Computed values

Within HSE06 ΔSCF on r²SCAN+rVV10 geometries, a surface Zn atom (bonded to 3 O; 1.0 Å below the adsorbate-free surface's top heavy atom) beside the adsorbed product of the step Hf(NEtMe)4 → Hf(NEtMe)3* + NEtMe* on adsorbate-free wurtzite-type ZnO(10-10) (adsorbed at an areal density of 0.75/nm²) (remark: its lab check passed, but had no case like this; the product may have lower forms) is found to have a XPS chemical shift of Zn 2p3/2 from the substrate component of 0.76 eV.
A surface Zn atom (bonded to 5 O; 2.5 Å below the adsorbate-free surface's top heavy atom) beside reacted AlMe3 (split into C2H6Al (on O) and CH3 (on Ga)) on amorphous InGaZnO4 bearing 6.9 OH groups per square nanometer (adsorbed at an areal density of 0.86/nm²) was studied in PBEsol ΔSCF on r²SCAN+rVV10 geometries (remark: its lab check passed, but had no case like this; one small patch, and a learned potential made the glass; the surface is metastable, as it has a lower form; other products may be lower), where its XPS chemical shift of Zn 2p3/2 from the substrate component equals 0.04 eV.
Within RPBE ΔSCF on r²SCAN+rVV10 geometries, a Zn atom (in C2H5Zn; bonded to C, and to 3 Ru of the surface) of the adsorbed product of the step ZnEt2 → ZnEt* + Et* on Ru(0001)-p(2×2)-O (θ = 1/4, hcp sites) (adsorbed at an areal density of 0.99/nm²) (remark: not checked against measurements; the product may have lower forms) is found to have a core-level Zn 2p3/2 binding-energy shift (relative to Zn bonded to 2 C in gaseous ZnEt2, after adding the adsorbate-free surface's work function) of -2.16 eV.
A Zn atom (bonded to 2 C, and to 2 Si and Ni of the surface) of intact adsorbed ZnMe2 on clean NiSi(010) (Pnma setting, b the shortest axis) (adsorbed at an areal density of 0.89/nm²) was studied in RPBE ΔSCF on r²SCAN+rVV10 geometries (remark: not checked against measurements; the thin slab distorts; the surface is metastable, as it has a lower form; at best metastable, as a reacted form is lower), where its core-level Zn 2p3/2 binding-energy shift (relative to Zn bonded to 2 C in gaseous ZnMe2, after adding the adsorbate-free surface's work function) equals -2.89 eV.